{"formula": "trigonal PbHg₃SSe₃", "sg": "P3m1, #156", "case": "under biaxial strain of -4.5% in the (0001) plane", "xc": "DFT-HSE06", "calculated direct gap Eg,dir [eV]": 0.630, "E_strain [meV per atom]": 31.57, "average in-plane stress (σxx + σyy)/2 (tensile > 0) [GPa]": -3.752}
{"formula": "rhombohedral Be₃Zn₄S₅Se₂", "sg": "R3m, #160", "case": "+6.75% shear deformation between [11̄00] and [0001]", "xc": "DFT-HSE06", "calculated direct gap Eg,dir [eV]": 3.709, "E_strain [meV per atom]": 9.232, "shear stress [GPa]": 2.397}